Computed values

In5N4 [R-3m] by r2SCAN+D3(BJ) -> minimum optical phonon frequency ω_min at the Γ point (imaginary modes negative) 49.37 1/cm
In2Si2S3O3 [No. 1], [001] axis strained uniaxially by -2% by r2SCAN -> minimum optical phonon frequency ω_min at the Γ point (imaginary modes negative) 61.75 1/cm
CaLaCoCu [No. 38] by r2SCAN -> minimum optical phonon frequency ω_min at the Γ point (imaginary modes negative) 65.89 1/cm
K4HCl2Br [No. 10] by r2SCAN -> minimum optical phonon frequency ω_min at the Γ point (imaginary modes negative) 50.97 1/cm, ε∞ (isotropic average) 2.368, polarization-averaged long-wavelength refractive index 1.539
InSbSe3 [No. 36], [100] axis strained uniaxially by +1.5% by rVV10 -> minimum optical phonon frequency ω_min at the Γ point (imaginary modes negative) 29.82 1/cm
Ni3Sn4 [No. 12], P = 20 GPa by HSE06 -> minimum optical phonon frequency ω_min at the Γ point (imaginary modes negative) 116.2 1/cm
Mg3GeSe4 [No. 121] by PBEsol -> minimum optical phonon frequency ω_min at the Γ point (imaginary modes negative) 53.94 1/cm, ε∞ (isotropic average) 6.266, polarization-averaged long-wavelength refractive index 2.503, birefringence Δn (ne − no) -0.070
AgCuCdSnTe4 [No. 82], at the lattice parameters of AgCuZnSnTe4 by PBEsol -> minimum optical phonon frequency ω_min at the Γ point (imaginary modes negative) 23.73 1/cm